Computed values

crystal	case	method	remark	minimum W–Mo separation [angstrom]	Bader charge of the W solute [e]	segregation-induced normal expansion of the grain boundary, relative to the undecorated boundary [angstrom]
symmetric Σ17 (530)[001] tilt boundary in bcc Mo with W atoms at the interface	substitutional at Mo site, 1.15 solute atoms/nm²	r²SCAN	the solute's site lies off the boundary plane	2.67	-0.16	0.00